Within DD-PBE0 on HSE06 geometries, a Mg dopant on an In site in c-diindium trioxide (charge +1, spin 1, on the In site with 6 O at a mean 2.19 Å, about C1 symmetry, nucleus: In with 5 O at 2.08 to 2.20 Å, 2.53 Å from the atom with the most spin) (remark: a lower, rearranged state exists) is found to have a quadrupolar coupling constant CQ of ¹¹⁵In of -137 MHz and a Voronoi spin population of the atom of -0.006 electrons.